First-principles data

* aqueous cleavage of the Si-O bond of Si(CH2Cl)(OH)2-OSiH3 (a cluster model of a low-k film or a silane's monolayer) by F⁻, plus 3 explicit H2O, etchant conc. 1 M, proceeding associatively: DLPNO-CCSD(T)/CBS//B3LYP-D4 plus ωB97M-V/SMD solvation (remark: this method missed its lab check) ΔG‡ at 25 °C (maximum rise in G from the reactants or any prior minimum) 64.7 kJ mol⁻¹, log10 k (Eyring, per bond, k in s⁻¹, 25 °C, 1 M etchant) 1.5
* free-standing slab model of the anatase (I41/amd) TiO<sub>2</sub> (112) surface containing 6 cation layers, NH groups replacing surface oxygen one for one, 1 per 29 Å² on each face: HSE06 on r2SCAN+rVV10 geometries (remark: not checked against measurements) surface energy (mean of both faces, relative to the crystal and free NH3 and H2O at 0 K) 1.44 J/m2, formation energy per NH replacing one O of the pristine slab, using NH<sub>3</sub> and producing H<sub>2</sub>O (negative if favorable) 1.041 eV
* pair of neutral Rh and Ir atoms in vacuum, unrestricted formalism, lowest electronic state obtained: scalar-relativistic MP2 (remark: unlike r2SCAN's) net unpaired electron count at an internuclear distance of 1.2 Å 0.00, net unpaired electron count at an internuclear distance of 1.5 Å 0.00, net unpaired electron count at an internuclear distance of 1.6 Å 0.00, net unpaired electron count at an internuclear distance of 2 Å 2
* gaseous AlFI⁺, cation of: fluoroiodoaluminium: ωB97M-V//ωB97X-D3(BJ) spin multiplicity of the ground state 1
* added Co atom in a-Si<sub>2</sub>N<sub>2</sub>O, q = +1, ensemble mean over amorphous models, lowest-energy site in each: r2SCAN (remark: this method missed its lab check; a learned potential made the glass; the guest binds to a flaw of the glass in some cells) nearest-neighbor distance of Co 1.99 angstrom
* β-Ga2O3 (C2/m), As on O's site, on the O site with 3 Ga neighbours at a mean 1.87 Å, net spin 0 μB at charge +1 and 1 μB at charge 0, in a metastable form at charge 0: r2SCAN + one-dimensional multiphonon theory with HSE06 coupling (remark: one charge is never the lowest (negative U); from an extrapolated curve; other routes probably dominate; such values missed their lab check badly, and real capture can be far faster) σ<sub>n</sub>(T = 300 K) for direct multiphonon capture of an electron at a defect of charge +1 6.1e-20 cm²
* reaction Rh(EtCp)(chd)* → Rh(cyclo[CH2CHCHCHCHCH])(EtCp)* + H* on Rh(211), chd: 1,3-cyclohexadiene: harmonic transition-state theory on rev-vdW-DF2 (remark: this method missed its lab check on barriers; further bonds break past the saddle) log10 of the forward rate constant in s⁻¹ at 200 °C 8.8, log10 of the forward rate constant in s⁻¹ at 300 °C 9.6, log10 of the forward rate constant in s⁻¹ at 400 °C 10.2, log10 of the fraction of gas-phase collisions with the surface that lead to reaction at 300 °C 0.0
* the reaction Mo(CH2CHCH)Cp(CO)2* → MoCp(CO)2* + CH2CHCH* on Mo(110): rev-vdW-DF2 (remark: this method missed its lab check) activation energy from the adsorbed reactant 0.45 eV
* gas-phase reaction Ru(C2H5)Cp(CO)2 + Si(OH)(NH2)3 → Ru(OSi(NH2)3)(C2H5)(CO)2 + CpH, second reactant: a molecular model of a silanol on nitride; surface modeled: silicon nitride: PBE0-D3(BJ)//ωB97X-D3(BJ) (remark: not checked against measurements; the saddle lies below the separated products; another of the model's groups binds in the highest saddle, which may lie too low; part of the path wasn't followed, so the barrier may be higher) 298 K activation enthalpy for the singlet channel measured from the separated-reactant asymptote 64.2 kJ mol⁻¹
* F-terminated Ge(100)-(2×1) (one F per dimer atom), etch step (*Ge)GeF3 + HF(g) → *GeH + GeF4(g) (HF breaking the last Ge-Ge back bond; once the site has reacted with 2 F2), lateral cell size: 1.28 nm²: transition-state theory on r2SCAN+rVV10 (remark: this method missed its lab check on barriers; a higher saddle may lie on the way) log10 of the forward rate per vacant site (s⁻¹) from the gas at a reactant partial pressure of 1 Torr and 250 °C -9.0, log10 of the forward rate per vacant site (s⁻¹) from the gas at a reactant partial pressure of 1 Torr and 600 °C -4.2, log10 of the rate constant in s⁻¹ for passage from the adsorbed state through the TS at 25 °C -18.1, log10 of the rate constant in s⁻¹ for passage from the adsorbed state through the TS at 250 °C -4.9, log10 of the rate constant in s⁻¹ for passage from the adsorbed state through the TS at 600 °C 2.2
* alpha-cristobalite SiO<sub>2</sub> (101) surface, single silanol coverage 4.9 /nm², reaction O-H* + SiCl4 → O-SiCl3* + HCl (first ligand exchange), 1.63 nm² simulation cell: transition-state theory on ωB97M-V//r2SCAN+rVV10 (remark: r2SCAN+rVV10 missed its lab check on barriers) log10 of the rate in s⁻¹ per unoccupied site for gas-phase reactant at 1 Torr crossing the barrier at 100 °C -6.3, log10 of the rate in s⁻¹ per unoccupied site for gas-phase reactant at 1 Torr crossing the barrier at 200 °C -4.8, log10 of the rate in s⁻¹ per unoccupied site for gas-phase reactant at 1 Torr crossing the barrier at 300 °C -3.8, log10 of the rate in s⁻¹ per unoccupied site for gas-phase reactant at 1 Torr crossing the barrier at 400 °C -3.1, common logarithm of the rate constant in s⁻¹ for the adsorbed reactant to cross the barrier at 100 °C -0.7, common logarithm of the rate constant in s⁻¹ for the adsorbed reactant to cross the barrier at 200 °C 1.8
* bare Ru(0001), reaction Mo(cht)(CO)3 → C10H7MoO3* + H* (by C-H scission; Mo(cht)(CO)3 = tricarbonyl(cycloheptatriene)molybdenum), 1.01 nm² cell, gas at 10 Pa: transition-state theory on rev-vdW-DF2//r2SCAN+rVV10 (remark: this method missed its lab check on sticking probabilities) log10 of the reactive uptake coefficient at 250 °C 0.0
* gas-phase dissociative electron attachment e⁻ + GeCl(OMe) → GeCl + OCH3⁻: r2SCAN-D4//ωB97X-D3(BJ) (remark: not checked against measurements) thermodynamic energy threshold E<sub>thr</sub> at 0 K 2.38 eV
* In-Ga-O in the amorphous phase (In:Ga at. ratio 3:1), O atom (bonded to 3 In and 1 Ga at 1.93 to 2.30 Å), defect-free, melt-quenched sample 1: HSE06 on r2SCAN geometries (remark: such values missed their lab check; a learned potential made the glass) ¹⁷O quadrupolar coupling constant C_Q 2.64 MHz
* gaseous TiCl(OMe)3, name: chlorotrimethoxotitanium: B2GP-PLYP-D3(BJ)//ωB97X-D3(BJ) (remark: not checked against measurements) vertical ionization potential 10.38 eV, adiabatic ionisation energy 9.37 eV, electron affinity (adiabatic) 0.73 eV, vertical detachment energy of the anion 1.48 eV
* gaseous GaH2(PH3)⁺, singlet, cation of: dihydrido(phosphine)gallium: ωB97X-D3(BJ) net Hirshfeld charge on the Ga atom 0.60 e, Hirshfeld charge q per single-atom H ligand on the central Ga -0.05 e, Hirshfeld fragment charge q(phosphine) 0.51 e
* the gas-phase dissociation HfCl3(NH3)⁻ → HfCl2(NH3) + Cl⁻: ωB97M-V//ωB97X-D3(BJ) (remark: not checked against measurements; spin-contaminated) fragmentation energy at 0 K 2.67 eV
* Ruddlesden-Popper form of Ba<sub>2</sub>TiO<sub>4</sub>, cell relaxed at zero pressure: HSE06 on r2SCAN+rVV10 geometries (remark: not checked against measurements) energy relative to 1 perovskite BaTiO3 + 1 rock-salt BaO -360.5 meV per formula unit
* ZrF<sub>4</sub>(-111) in the β phase, reaction Zr(CH3)2* + 2 F* → Zr vacancy + ZrF2(CH3)2(g) at a top Zr atom (originally bonded to 6 F), in-plane supercell area: 1.80 nm2: ωB97M-V//r2SCAN+rVV10 (remark: not checked against measurements) energy change on desorption of the etch product 2.13 eV
* CF3COOH adsorbed on TiN(111), with a full layer of NH in the places of the next N, coverage 1.08 per nm², intact: r2SCAN+rVV10 (remark: not checked against measurements; an idealized termination) adsorbate binding energy E<sub>b</sub> (more negative = stronger binding) -0.69 eV
* bare monoclinic HfO2(001), surface Hf atom (bonded to 6 O, and to Cl of the adsorbate; 1.1 Å below the adsorbate-free surface's top heavy atom) beside reacted SiMe3Cl (split into C3H9Si (on O) and Cl (on Hf)), coverage 0.95 per nm²: r2SCAN+rVV10 (remark: the surface is metastable, as it has a lower form; other products may be lower) smallest bond length d(Hf–O) 1.99 angstrom, length of the longest hafnium–oxygen bond 2.52 angstrom, substrate–adsorbate bond distance d(Hf–Cl) 2.94 angstrom
* HfZrO4 (P-1), B on Hf's site, an ordered alloy: r2SCAN number of unpaired electrons in the +3 charge state 0.0, number of unpaired electrons in the 0 charge state 1, number of unpaired electrons in the -1 charge state 0.0
* CuAu-I ordered InGaAs2 (P-4m2), vacancy of Ga next to interstitial H, an ordered alloy, in its lowest form at each charge: DD-r2SCAN (remark: not checked against measurements) relaxation volume ΔV<sub>rel</sub> of the 0 charge state -4.3 Å³, strain derivative of the formation energy in charge state 0 under tensile biaxial strain in the (001) plane -6 meV/%, min. dE_f/dε over orientations (uniaxial stress ∥ [100], tetragonal cell, tensile ε > 0, q = 0) -22 meV/%, upper limit over orientations of the formation energy vs. tensile strain slope, [100] uniaxial stress in the tetragonal setting, charge 0 16 meV/%
* bare Si0.5Ge0.5(100), with buckled dimers (p(2×2)), reaction GeCl4 → GeCl3* + Cl*, 1.22 nm² cell, gas at 10 Pa: transition-state theory on optB88-vdW//r2SCAN+rVV10 (remark: r2SCAN+rVV10 missed its lab check on sticking probabilities; a lower path may exist; one random arrangement of the alloy) Arrhenius activation energy at 250 °C, relative to the adsorbed state 0.20 eV, base-10 logarithm of the unimolecular rate constant from the adsorbed state in s⁻¹ at 250 °C 10.3, log10(k_−1/s⁻¹) for the reverse step at 250 °C -13.4, log10 of the reactive uptake coefficient at 250 °C -0.9
* an O vacancy with added H near the interface of Al2O3 on GaN(0001), 0.8 Å into the amorphous Al2O3 from interface 1, the Ga face, (0001), of GaN against Al2O3: r2SCAN (remark: one site in one model; this method missed its lab check) Ga–H bond length in charge state +1 1.643 angstrom, harmonic ν(Ga-H) at charge state +1 1606 cm^-1, anharmonic Ga-H stretch LVM frequency, charge state +1 1569 cm^-1, harmonic Ga-D stretch wavenumber at charge state +1 1144 cm^-1, anharmonic Ga-D LVM wavenumber, q = +1 1125 cm^-1
* a-In–Ga–Zn–O with cation ratio In:Ga:Zn = 1:2:1, O atom (neighbours Ga at 1.81 Å (which has 4 O), Ga at 1.92 Å (5 O), In at 2.19 Å (6 O); 1.67 Å from the defect) at an O vacancy (charge +2; the missing O was bonded to 3 Ga; nearest metals Ga at 2.0 Å, Ga at 2.1 Å, Ga at 2.2 Å, Zn at 2.7 Å and Zn at 3.1 Å), broadening = 1 eV, energy calibrated to expt. ZnO peak: r2SCAN with a full core hole (remark: such values missed their lab check; a learned potential made the glass) photon energy at which the O K-edge absorption cross section first reaches 0.25 Mb 532.38 eV, absorption-weighted mean photon energy ⟨E⟩ at the O K edge from 528 to 548 eV 538.58 eV, position of the 1st of 3 absorption peaks at the O K edge 534.0 eV, absorption peak position E<sub>peak</sub> at the O K edge (peak 2 of 3) 540.3 eV, O K-edge XANES peak position (peak 3 of 3) 542.8 eV
* hexagonal La<sub>2</sub>O<sub>3</sub>(0001) hydroxylated to 10.0 OH/nm², reaction O-H* + Ta(NtBu)(NEt2)3 → O-Ta(NtBu)(NEt2)2* + HNEt2 (first ligand exchange), 1.20 nm² simulation cell: transition-state theory on r2SCAN+rVV10 (remark: this method missed its lab check on barriers; crowded by its periodic images) common logarithm of the rate constant in s⁻¹ for the adsorbed reactant to cross the barrier at 100 °C 9.5, common logarithm of the rate constant in s⁻¹ for the adsorbed reactant to cross the barrier at 200 °C 10.2, common logarithm of the rate constant in s⁻¹ for the adsorbed reactant to cross the barrier at 300 °C 10.6, common logarithm of the rate constant in s⁻¹ for the adsorbed reactant to cross the barrier at 400 °C 10.9
* GaAs (F-43m), in compression along [110], other stresses relaxed: r2SCAN transverse strain ε<sub>⊥</sub> orthogonal to [001] and the load under an applied compressive strain of 0.8% 0.0 %, transverse strain ε<sub>⊥</sub> orthogonal to [001] and the load under an applied compressive strain of 2% 0.0 %, transverse strain ε<sub>⊥</sub> orthogonal to [001] and the load under an applied compressive strain of 4% 0.1 %, transverse strain ε<sub>⊥</sub> orthogonal to [001] and the load under an applied compressive strain of 6% 0.1 %, transverse strain ε<sub>⊥</sub> orthogonal to [001] and the load under an applied compressive strain of 8% 0.2 %, transverse strain ε<sub>⊥</sub> orthogonal to [001] and the load under an applied compressive strain of 10% 0.3 %
* a 3-layer stack of MoSe2 in AbA BcB CaC stacking, sites lettered from the bottom, anions in capitals: r2SCAN+rVV10 (remark: not checked against measurements) binding energy per interface between layers 21.55 meV/Å^2
* H/Si(111) at a coverage of one H on every top-layer Si atom, etch step (*Si)SiI3 + HCl(g) → *SiH + SiI3Cl(g) (HCl breaking the last Si-Si back bond), lateral cell size: 1.15 nm²: r2SCAN+rVV10 ZPE(TS) − ZPE(adsorbed reactant) -0.08 eV, zero-point vibrational energy (ZPVE) contribution to the transition state energy relative to isolated reactants -0.05 eV, zero-point vibrational energy (ZPVE) correction to the pre-reaction adsorption energy 0.03 eV, zero-point energy correction to the reaction energy from separated reactants to separated products 0.05 eV
* aqueous cleavage of the Si-H bond of Si-H on the dimer of a nine-atom cage cut from Si(100) and capped with H (a cluster model of silicon) by F⁻, plus 3 explicit H2O, etchant conc. 1 M, proceeding associatively: r2SCAN-D4/SMD//B3LYP-D4 (remark: this method missed its lab check) relative Gibbs energy of the post-reaction complex (25 °C, separated reactants as zero) -11.0 kJ mol⁻¹
* CaCu5-type Cu<sub>5</sub>La, single-crystalline, (10-11) top surface, in-plane current with I ⟂ [-12-10], specularity parameter p = 0 at all surfaces: r2SCAN + a Boltzmann size-effect model (remark: not checked against measurements; its bulk resistivity comes from a calculation that missed its lab check; the phonons aren't converged) square-wire resistivity at 295 K and 5 nm linewidth 49.8 uOhm cm, square-wire resistivity at 295 K and 10 nm linewidth 37.0 uOhm cm, square-wire resistivity at 295 K and 20 nm linewidth 30.8 uOhm cm